| Compound | Space group | Case | Functional | Remark | Electron effective mass [m₀] |
|---|---|---|---|---|---|
| Rb<sub>2</sub>Li<sub>2</sub>ZnCdSe<sub>4</sub> | C222 | - | vdW-DF-C09 | - | 0.18 |
| TiSnPtS<sub>6</sub> | R3 | - | r²SCAN+D3(BJ) | - | 1.22 |
| K<sub>7</sub>RbPd<sub>4</sub>S<sub>4</sub>Se<sub>4</sub> | P1 | - | DFT-r2SCAN | doubtful | 0.63 |
| Rb<sub>2</sub>CaZn<sub>2</sub>S<sub>4</sub> | C2/m | - | r²SCAN+D4 | - | 0.30 |
| InAl3Ga2Se5S | Cm | - | mBJ | doubtful | 0.47 |
| Ge4SeTe3 | P2/c | - | DFT-PBEsol | doubtful: the gap is so narrow that the bands may be inverted | 0.05 |
| ZrSe2 | P63mc | - | HSE12 | - | 0.56 |
| Cd4AsSe2I | I-4 | - | DFT-r2SCAN | - | 0.09 |
| Li2BaCaP2 | P-3m1 | - | DFT-r2SCAN | - | 0.49 |
| Ga<sub>2</sub>TeSe | P6<sub>3</sub>mc | two-dimensional (2D) nanosheet, thickness of 2 layers | HSE06+D3 | - | 0.16 |
| ZrBrCl | P2<sub>1</sub>/m | - | HSE03 | doubtful | 0.63 |
| MgZnSc<sub>4</sub>Se<sub>8</sub> | F-43m | - | DFT-r2SCAN | - | 0.32 |
| Mg<sub>2</sub>Cd<sub>2</sub>SeTe<sub>3</sub> | Amm2 | - | EV93 | - | 0.18 |
| InAlSe3 | Cc | - | DFT-PBEsol | - | 0.15 |
| In<sub>3</sub>PAs<sub>2</sub> | Imm2 | - | LAK | - | 0.06 |
| MgBe<sub>7</sub>C<sub>4</sub> | P-43m | - | SG4 | - | 0.29 |